Simulation summary

With ωB97X-D3(BJ), we obtain for the formation of ReF$_{5}$ and SiH$_{3}$F from ReF$_{6}$ and SiH$_{3}$ via gas-phase abstraction a first reactant's reacting Re–F bond length of 1.82 angstrom, a BO_Mayer(Re–F) of the reacting bond in reactant 1 of 1.07 and a Hirshfeld stockholder charge of the first reactant's rhenium atom of 0.92 e. Calculations on the ReF$_{5}$···HF complex in the exit channel of the gas-phase abstraction reaction between ReF$_{6}$ and atomic hydrogen (triplet) with ωB97X-V yield a length of the Re–F bond that is cleaved in the reaction of 2.23 angstrom, a Mayer bond order of the Re–F bond broken in the reaction of 0.27, a hydrogen–fluorine distance for the bond that the reaction forms of 0.94 angstrom and a MBO(H–F) for the bond formed during the reaction of 0.90. With PBE0-D3(BJ), we obtain for gaseous ReF2 a Re-F bond distance, center to ligand of 1.913 angstrom, an intrinsic atomic orbital (IAO) charge of the central Re atom of 1.20 e and a net atomic charge of the central rhenium atom by Bader partitioning of 1.41 e.